Simulation summary

Q: What does DFT-r2SCAN give for rhombohedral La2Rh3Hg in R-3m?
A: The volume is 20 Å³/atom.

Q: What does DFT-PBEsol give for orthorhombic CoGeF4 in Pmn2_1?
A: The net magnetic moment is 0.5 μB/atom.

Task: estimate the DFT-r2SCAN result for WRhNi2 in P4/mmm (on the lattice of TaRhNi2).
Answer: longitudinal speed of sound in a polycrystal 5.288 km/s, transverse speed of sound in a polycrystal 2.620 km/s and elastic Debye temperature 373.7 K

Q: What does PET-OMat-S (machine-learned potential) give for tetragonal Mo5Ge3 in I4/mcm (-1.5% strain applied along the [110] axis)?
A: The volume is 15 Å³/atom.

Q: What does DFT-r2SCAN give for cubic Zr6CuSn in Pm-3 (-1% strain applied along the [111] axis)?
A: The volume is 21 Å³/atom.

Q: What does PBEsol+DMFT give for tetragonal Hf3FeIr2 in P4/mmm ((001) in-plane biaxial strain of -1.2%)?
A: The largest lasting moment of a d shell in the paramagnet is 0.882 μB, the largest instantaneous moment of a d shell is 1.835 μB and the mass enhancement of the quasiparticles is 1.674.

Task: estimate the PBEsol+SOC result for Ta2MnRu in P4/mmm.
Answer: calculated band gap 0.0 eV

Task: estimate the MACE-MPA-0 (machine-learned potential) result for tetragonal SrVCoP2 in I-4m2.
Answer: lowest optical phonon at the zone centre (negative if imaginary) 92.41 cm⁻¹